Crystal, System, Theory, Remark, ¹¹⁵In nuclear quadrupole coupling constant [MHz], Atomic spin population (Voronoi partitioning) [electrons]
bixbyite indium sesquioxide, "complex of a substitutional titanium impurity at the indium site and a substitutional magnesium impurity at the indium site (Ti(In)–Mg(In)), charge +1, spin 1/2, on the In site with 6 O at a mean 2.18 Å and the In site with 6 O at a mean 2.19 Å, about C1 symmetry, nucleus: In with 6 O at 2.10 to 2.48 Å, 4.6 Å from the atom with the most spin", r2SCAN on HSE06 geometries, "a lower, rearranged state exists", -129, 0.001